According to DFT-PBEsol, Ca2ScAgTe4 in P2/m, monoclinic has a bulk modulus of 50 GPa.
According to DFT (r2SCAN), Mg3N2 in P6_3/mmc, hexagonal has a bulk modulus of 119 GPa.